formula, symmetry, theory, result
Hg8Mg7CuO16, #12, r2SCANh, crystallographic density Dx 8.22 g cm⁻³; decomposition energy ΔEd (compound minus competing phases) 25 meV/atom
FeNi2O4, #227, DFT (r2SCAN), crystallographic density Dx 5.73 g cm⁻³; decomposition energy ΔEd (compound minus competing phases) -10 meV/atom; crystal binding energy relative to isolated atoms 4.98 eV per atom; total density of states (TDOS) at EF 0.37 per eV per atom
K5C3N6, #229, DFT (r2SCAN), crystallographic density Dx 2.08 g cm⁻³; decomposition energy ΔEd (compound minus competing phases) 67 meV/atom; crystal binding energy relative to isolated atoms 4.46 eV per atom; total density of states (TDOS) at EF 0.82 per eV per atom
MgCa11Sr4O16, #139, r2SCAN0, crystallographic density Dx 3.88 g cm⁻³; decomposition energy ΔEd (compound minus competing phases) 81 meV/atom